Simulation summary

Compound	Theory	Result
surface reaction CF(a) → C(a) + F(a) on the Ir(111) facet	harmonic transition-state theory on RPBE//rev-vdW-DF2	log10 k_fwd (s⁻¹) at 200 °C -4.2; log10 k_fwd (s⁻¹) at 300 °C -1.2; log10 k_fwd (s⁻¹) at 400 °C 0.9; log10 of the reverse rate constant in s⁻¹ at 300 °C, per site at unit coverages 4.1
GaN	PBEsol (partly with r2SCAN force constants)	maximum phonon frequency 21.3 THz; slow S-wave velocity VS2 averaged over propagation directions 3.94 km/s; angle-averaged fast transverse acoustic (FTA) wave speed 4.24 km/s; direction-averaged vLA 7.46 km/s